{"formula": "GaAl3Sb2As2", "sg": "Amm2", "xc": "revPBE", "remark": "doubtful: it includes the strain energy of another functional's geometry", "mixing enthalpy with respect to Amm2 GaAl3As4 and Amm2 GaAl3Sb4 [meV/atom]": 32.60}
{"formula": "orthorhombic Al3 As1 Ga1 Sb3", "sg": "Amm2", "xc": "DFT-r2SCAN", "mixing enthalpy with respect to Amm2 GaAl3As4 and Amm2 GaAl3Sb4 [meV/atom]": 42.57}